Simulation summary

At the PBEsol level, the (11-20) surface of hexagonal EuCdPb [P6_3mc, no. 186] (d_slab = 10.0 Å) (remark: doubtful) shows an electronic DOS in a window of about ±0.2 eV centered on the Fermi energy of 1.794 states/eV per atom.
According to PBEsol, the (100) surface of tetragonal GeSiC [I-4m2, no. 119] (d_slab = 10.0 Å) has an electronic DOS in a window of about ±0.2 eV centered on the Fermi energy of 0.153 states/eV per atom.
According to r²SCAN, tetragonal Hf4MnFe3 [P4/mmm, no. 123] has an electronic DOS in a window of about ±0.2 eV centered on the Fermi energy of 0.413 states/eV per atom, an electron spin polarization in an energy window around EF of -47.58 %, a GH of 86.04 GPa, a Young's modulus E in the Hill approximation of 194.0 GPa, an elastic modulus C11 of 189.9 GPa and an elastic modulus C12 of -12.60 GPa.
According to PBEsol, tetragonal SrPdZnSn2 [P4/nmm, no. 129] has an electronic DOS in a window of about ±0.2 eV centered on the Fermi energy of 0.401 states/eV per atom.
At the r²SCAN level, the (001) surface of Sc2Ta3C4 [C2/m] (6.9 Å film) shows an electronic DOS in a window of about ±0.2 eV centered on the Fermi energy of 0.571 states/eV per atom.
At the r2SCAN+SOC level, the (010) surface of monoclinic Sr2PdIn2 [C2/m, no. 12] (d_slab = 8.8 Å) shows an electronic DOS in a window of about ±0.2 eV centered on the Fermi energy of 0.625 states/eV per atom.
According to PBEsol, TaPdZn2 [P4/mmm] has an electronic DOS in a window of about ±0.2 eV centered on the Fermi energy of 0.412 states/eV per atom, a mean magnitude of the group velocity on the Fermi surface of 5.594 10⁵ m/s, a GH of 52.65 GPa, a Young's modulus E in the Hill approximation of 143.1 GPa, an elastic modulus C11 of 249.4 GPa and an elastic modulus C12 of 116.7 GPa.
At the r2SCAN+D3(BJ) level, the (001) surface of tetragonal Ga2Al [P4/mmm, no. 123] (d_slab = 18.4 Å) shows an electronic DOS in a window of about ±0.2 eV centered on the Fermi energy of 0.325 states/eV per atom.
According to SOGGA, the (11-20) surface of rhombohedral Ba2NiCu [R3m, no. 160] (d_slab = 6.4 Å) has an electronic DOS in a window of about ±0.2 eV centered on the Fermi energy of 0.625 states/eV per atom.
At the TM level, tetragonal VCrFe [P4/nmm, no. 129] shows an electronic DOS in a window of about ±0.2 eV centered on the Fermi energy of 0.595 states/eV per atom, an electron spin polarization in an energy window around EF of -2.90 % and a maximum site-projected spin moment of 1.865 μ_B.
According to PBEsol, hexagonal RhNiP [P-62m, no. 189] has an electronic DOS in a window of about ±0.2 eV centered on the Fermi energy of 0.477 states/eV per atom.
According to MS1, the (001) surface of tetragonal Rb [I4/mmm, no. 139] (d_slab = 21.3 Å) has an electronic DOS in a window of about ±0.2 eV centered on the Fermi energy of 0.955 states/eV per atom.